When the reaction Hf* + 4 F* + 3 NH3(g) → Hf vacancy + HfF(NH2)3(g) + 3 HF(g) at a top Hf atom (originally bonded to 6 F) on (100) HfF$_{4}$ surface (1.52 nm² cell) is calculated with ωB97M-V//r²SCAN+rVV10 (remark: r2SCAN+rVV10 missed its lab check on which materials etch), the overall reaction energy per removed atom is 7.21 eV.
When the etch reaction AlF3(s) + 3 Hacnac(g) → Al(acnac)3(g) + 3 HF(g) (acnac = 4-iminopent-2-en-2-olate) of AlF$_{3}$ bulk phase (space group R-3c) is calculated with HSE06-D3(BJ)//r²SCAN+rVV10 (remark: only r2SCAN+rVV10 has a lab check's verdict), the overall reaction energy per removed atom is 2.68 eV.
When the etch reaction ZnF2(s) + 2 THF(g) → ZnF2(THF)2(g) of ZnF$_{2}$ bulk phase (space group P42/mnm) is calculated with r²SCAN+rVV10, the overall reaction energy per removed atom is 1.10 eV.
We ran HSE06-D3(BJ)//r²SCAN+rVV10 on the etch reaction CuI(s) + PMe3(g) → CuI(PMe3)(g) of CuI bulk phase (space group F-43m) (remark: only r2SCAN+rVV10 has a lab check's verdict) and found that its overall reaction energy per removed atom is 0.62 eV.
When the reaction Mg* + 2 F* + CH3COOH(g) → Mg vacancy + MgF(CH3COO)(g) + HF(g) at a top Mg atom (originally bonded to 5 F) on MgF2(110) (1.58 nm² cell) is calculated with ωB97M-V//r²SCAN+rVV10 (remark: r2SCAN+rVV10 missed its lab check on which materials etch), the overall reaction energy per removed atom is 5.49 eV.
When the etch reaction CrF3(s) + 2 HNMe2(g) → CrF(NMe2)2(g) + 2 HF(g) of CrF$_{3}$ bulk phase (space group R-3c) is calculated with ωB97M-V//r²SCAN+rVV10 (remark: only r2SCAN+rVV10 has a lab check's verdict), the overall reaction energy per removed atom is 4.79 eV.
We ran r²SCAN+rVV10 on the reaction Zr* + 4 F* + 2 Zn(C2H5)2(g) → Zr vacancy + ZrF2(C2H5)2(g) + 2 ZnF(C2H5)(g) at a top Zr atom (originally bonded to 6 F; already out on the surface, 6.4 Å from its lattice site) on fluorinated monoclinic ZrO2(-111), with 18.0 F per nm² (in a rebuilt form of the surface, 1.33 nm² cell) (remark: this method missed its lab check on which materials etch; the surface has many rebuilt forms, and lower ones may exist; the surface is metastable, as it has a lower form) and found that its overall reaction energy per removed atom is 4.86 eV.
We ran RPBE//r²SCAN+rVV10 on the reaction Li* + F* + CF3COOH(g) → Li vacancy + Li(CF3COO)(g) + HF(g) at a top Li atom (originally bonded to 5 F) on (100) LiF surface (1.18 nm² cell) (remark: r2SCAN+rVV10 missed its lab check on which materials etch) and found that its overall reaction energy per removed atom is 2.69 eV.
When the reaction Fe* + 3 F* + 2 HCl(g) → Fe vacancy + FeFCl2(g) + 2 HF(g) at a top Fe atom (originally bonded to 5 F) on 5-fold site on the FeF$_{3}$(01-12) surface (1.33 nm² cell) is calculated with ωB97M-V//r²SCAN+rVV10 (remark: r2SCAN+rVV10 missed its lab check on which materials etch), the overall reaction energy per removed atom is 4.35 eV.
When the etch reaction PdCl2(s) + 2 HNMe2(g) → Pd(NMe2)2(g) + 2 HCl(g) of PdCl$_{2}$ bulk phase (space group Pnnm) is calculated with rev-vdW-DF2//r²SCAN+rVV10 (remark: only r2SCAN+rVV10 has a lab check's verdict), the overall reaction energy per removed atom is 3.09 eV.
We ran r²SCAN+rVV10 on the reaction Sn* + 4 F* + CF3COOH(g) → Sn vacancy + SnF3(CF3COO)(g) + HF(g) at a top Sn atom (originally bonded to 5 O and 1 F) on fluorinated rutile SnO2(110), with 9.3 F per nm² (1.29 nm² cell) (remark: this method missed its lab check on which materials etch; sensitive to the slab's thickness) and found that its overall reaction energy per removed atom is 5.87 eV.
We ran r²SCAN+rVV10 on the reaction Sr* + 2 F* + PEt3(g) → Sr vacancy + SrF2(PEt3)(g) at a top Sr atom (originally bonded to 7 F) on (111) SrF$_{2}$ surface (1.29 nm² cell) (remark: not checked against measurements) and found that its overall reaction energy per removed atom is 5.94 eV.
We ran rev-vdW-DF2//r²SCAN+rVV10 on the etch reaction CuCl2(s) + H2O(g) → CuCl(OH)(g) + HCl(g) of bulk CuCl2 (space group C2/m) (remark: only r2SCAN+rVV10 has a lab check's verdict) and found that its overall reaction energy per removed atom is 2.28 eV.
We ran r²SCAN+rVV10 on the reaction Sn* + 4 F* + 3 Htfac(g) → Sn vacancy + SnF(tfac)3(g) + 3 HF(g) (tfac = trifluoroacetylacetonate) at a top Sn atom (originally bonded to 6 F) on (001) SnF$_{4}$ surface (1.65 nm² cell) (remark: this method missed its lab check on which materials etch) and found that its overall reaction energy per removed atom is 4.12 eV.
When the reaction In* + 3 F* + NMe3(g) → In vacancy + InF3(NMe3)(g) at a top In atom (originally bonded to 3 O and 3 F) on fluorinated bixbyite In2O3(111), with 3.4 F per nm² (1.78 nm² cell) is calculated with rev-vdW-DF2//r²SCAN+rVV10 (remark: not checked against measurements), the overall reaction energy per removed atom is 3.93 eV.
When the reaction Y* + 3 F* + 2 H2(g) → Y vacancy + YH2F(g) + 2 HF(g) at a top Y atom (originally bonded to 3 O and 3 F) on fluorine-terminated bixbyite-type Y$_{2}$O$_{3}$(111) with a F surface density of 3.1 nm⁻² (1.94 nm² cell) is calculated with r²SCAN+rVV10 (remark: this method missed its lab check on which materials etch), the overall reaction energy per removed atom is 13.63 eV.